DFT results

SiC (silicon carbide) (P6₃mc), N on Si's site at the C core of the basal 90° Shockley partial, 4H polytype, Burgers vector 1/3⟨1-100⟩, line along ⟨11-20⟩, glide plane (0001), core structure: glide set, with the double-period reconstruction, one defect per 12.3 Å of line by DFT (r2SCAN) (remark: not checked against measurements) => charge transition level ε(+1/0) at the dislocation core, relative to the bulk VBM 1.10 eV, charge transition level ε(0/-1) at the dislocation core, relative to the bulk VBM 1.77 eV, charge transition level ε(+1/0) in the bulk, relative to the VBM 1.33 eV, charge transition level ε(0/-1) in the bulk, relative to the VBM 1.83 eV